[r2SCAN + spin-orbit coupling] BaSrMg2F8 (I-4), electrons: Seebeck coefficient at 300 K (doping 1e+18 per cm³) = -413 μV/K, Seebeck coefficient at 300 K (doping 1e+19 per cm³) = -221 μV/K, Seebeck coefficient at 300 K (doping 1e+20 per cm³) = -73 μV/K
[HSE06] TmBi₂O₄I (P4/mmm, tetragonal), hole-type charge carriers: Seebeck coefficient at 300 K (doping 1e+18 per cm³) = 597 μV/K, Seebeck coefficient at 300 K (doping 1e+19 per cm³) = 399 μV/K, Seebeck coefficient at 300 K (doping 1e+20 per cm³) = 202 μV/K, Seebeck coefficient at 300 K (doping 1e+21 per cm³) = 46 μV/K